PBEsol predicts that B(C) in CHfN2Nb3 (C2) (sublattice concentration 1/5) has a substitutional energy of 0.59 eV.
PBEsol predicts that the (0 0 1) CrCu8 surface (I4/mmm) (t_film = 3.6 Å) has a net magnetic moment μ of 0.49 Bohr magnetons per atom.
SevenNet-0 (machine-learned potential) predicts that Hf4IrAu (P4/mmm) has a stiffness matrix element C44 of 18.36 GPa, a Poisson's ratio from the Hill-averaged bulk and shear moduli of 0.429, a vL (polycrystal) of 3.232 km/s, an isotropic aggregate VS of 1.139 km/s and a Debye temperature derived from elastic moduli of 142.6 K.
SOGGA11 gives Co4FeNi12Pt (P-1) a net magnetic moment μ of 0.94 Bohr magnetons per atom.
LDA gives Va(In)^{×} in BiInN2Sc4 (P-6m2) (32-atom cell, μi = μi(pure element)) (remark: doubtful: it includes the strain energy of another functional's geometry) a formation enthalpy of 2.40 eV.
MS0 gives the (1 0 0) CuInPt2 surface (I4/mmm) (t_film = 8.1 Å) a density of states within about 0.2 eV of the Fermi energy of 0.459 states/eV per atom.
r²SCAN+D3(BJ)-ATM gives Cl(Se) (site 2 of 5) in ordered Ga0.875Al0.125Te0.375Se0.625 (P3m1) (sublattice concentration 1/15) (remark: doubtful) a calculated widest DOS gap near the Fermi level EF of 0.661 eV.
MS0 gives the (11-20) PbSe2Sr surface (R-3m) (t_film = 8.7 Å) a valence band maximum below the vacuum level of 4.44 eV.
PBEsol predicts that the (0 1 0) Rh5Ti6V surface (Cmmm) (t_film = 19.3 Å) has an E_vac − EF of 4.47 eV.
HSE06 gives Si(Ge) in CaGePt (P31m) (sublattice concentration 1/9) a substitutional energy of 0.03 eV.
r2SCAN predicts that the (1 0 0) Mg3SSe2 surface (Immm) (t_film = 3.8 Å) has a valence band maximum below the vacuum level of 5.77 eV.
PBEsol predicts that AuCaGa2Pd (P4/nmm) has a bulk modulus B of 80 GPa.